Within r2SCAN+U and HSE06, CrF₆InV in P312 is found to have an electronic permittivity of 2.62, an ionic permittivity of 7.87, a refractive index of 1.62, a birefringence of 0.026, a reflectance below the gap of 0.056 and an electronic polarisability of 12.3 Å³ per formula unit. Holes in CsAu(NH3) in C2/c was studied in r2SCAN + spin-orbit coupling (remark: The undoped crystal's own electrons and holes change the coefficient by 10 μV/K or more up to 10¹⁸ per cm³ at 900 K, and the second set's often at heavier doping and lower temperature too. Those values hang on the gap, and on giving electrons and holes the same relaxation time. r2SCAN usually makes a gap too narrow. HSE06 gives these bands a gap of 1.08 eV), where its Seebeck coefficient at 600 K (doping 1e+18 per cm³) equals 585 μV/K, its Seebeck coefficient at 600 K (doping 1e+19 per cm³) equals 387 μV/K, its Seebeck coefficient at 600 K (doping 1e+20 per cm³) equals 191 μV/K and its Seebeck coefficient at 600 K (doping 1e+21 per cm³) equals 50 μV/K. alpha-tellurium dioxide in P4₁2₁2 (absolute temperature 600 K) was studied in DFT (r2SCAN), where its frequency below which heat is carried (50%) equals 51 cm-1 and its frequency below which heat is carried (90%) equals 294 cm-1. Within DFT (r2SCAN), FK₅La₄O₁₆Si₄ in I4̄ (absolute temperature 300 K) is found to have a lattice thermal conductivity within one 100 nm grain (a) of 1.4 W/(m K), a lattice thermal conductivity within one 100 nm grain (b) of 1.4 W/(m K) and a lattice thermal conductivity within one 100 nm grain (c) of 1.8 W/(m K). Within DFT (r2SCAN), BiIn₂O₈Sb in Cmmm (absolute temperature 300 K) is found to have a lattice thermal conductivity within one 100 nm grain (a) of 12 W/(m K), a lattice thermal conductivity within one 100 nm grain (b) of 7.3 W/(m K) and a lattice thermal conductivity within one 100 nm grain (c) of 13 W/(m K). Within r2SCAN+U, ferric arsenate in P1̄ (absolute temperature 300 K) is found to have a lattice thermal conductivity (a) of 7.5 W/(m K), a lattice thermal conductivity (b) of 7.7 W/(m K) and a lattice thermal conductivity (c) of 12 W/(m K). Within DFT (r2SCAN), olivine-type GeMg₂Se₄ (absolute temperature 300 K) is found to have a frequency below which heat is carried (50%) of 42 cm-1 and a frequency below which heat is carried (90%) of 87 cm-1. Ba 3d5/2 in BaCu₂O₂ in I4₁/amd was studied in hybrid DFT (HSE06), where its binding energy from the valence band top equals 774.75 eV.